Computed values

We ran r2SCAN+rVV10 on ReNb2S3Se3 (space group P3m1, #156) and found that its density of states within about 0.2 eV of the Fermi level is 0.876 states/eV per atom.
We ran HSE06+D3 on C14H20CuF12N2O2 (space group P2/c, #13) (pressure: 1.5 GPa) and found that its largest spin moment on one atom is 0.663 μB.
When β-acetonitrile (C2H3N) (space group Cmc21) (at 4 GPa) is calculated with evGW0@PBEsol, the theoretical smallest direct gap is 10.12 eV.
When 6R-tantalum diselenide (space group R3m, #160) is calculated with HSEsol, the density of states within about 0.2 eV of the Fermi level is 0.483 states/eV per atom.
We ran DFT-PBEsol on HfSiO4 (space group I41/amd) (+1.5% uniaxial strain along [110]) and found that its hole mass (harmonic mean over directions) is 2.237 m_e, its energy relative to the unstrained cell is 1.166 meV/atom and its uniaxial stress, positive in tension is 2.467 GPa.
When MgZnC (space group P42/mmc) is calculated with DFT-PBEsol, the volume is 12.1 Å³ per atom.
We ran DFT-r2SCAN on Cd6SnO8 (space group Fm-3m) (at 2 GPa) and found that its volume is 13.7 Å³ per atom.
We ran PET-OMat-S (machine-learned potential) on HfTa2VO8 (space group C222, #21) and found that its shear modulus (Hill average) is 53.39 GPa, its Young's modulus (Hill average) is 143.5 GPa, its Poisson's ratio (Hill average) is 0.344, its longitudinal speed of sound in a polycrystal is 5.514 km/s, its transverse speed of sound in a polycrystal is 2.689 km/s and its elastic Debye temperature is 377.9 K.
We ran AK13 on MgPb3S4 (space group C2/m, #12) (under biaxial strain of +1% in the (001) plane) and found that its hole mass (harmonic mean over directions) is 0.345 m_e.
When GdC2 (space group C2/c) is calculated with DFT-PBEsol, the net moment is 2.29 μB per atom.
When In5N3Sb2 (space group R3m, #160) is calculated with BEEF-vdW (remark: doubtful: it includes the strain energy of another functional's geometry), the energy of formation is 0.21 eV per atom.
We ran MS-PBEl on Ti2InN (space group P63/mmc, #194) (under biaxial strain of -1.5% in the (0001) plane) and found that its density of states within about 0.2 eV of the Fermi level is 0.436 states/eV per atom, its energy relative to the unstrained cell is 5.262 meV/atom and its mean in-plane stress, positive in tension is -4.284 GPa.
We ran PET-OMAD-S (machine-learned potential) on Tl2PBi (space group I-42d, #122) and found that its energy of formation is 0.25 eV per atom.
We ran r2SCAN+D3(BJ) on Hf4SnS3Se7 (space group P3m1, #156) (uniaxial strain ε = +1.6% along [1-100]) and found that its energy relative to the unstrained cell is 2.295 meV/atom and its uniaxial stress, positive in tension is 1.943 GPa.
When Au5Zn4Al (space group P4/mmm, #123) (at the lattice parameters of Pd5Zn4Al) is calculated with DFT-HSE06, the density of states within about 0.2 eV of the Fermi level is 0.189 states/eV per atom.
When MnCo6 (space group C2/m, #12) is calculated with HISS, the theoretical band gap is 0.00 eV.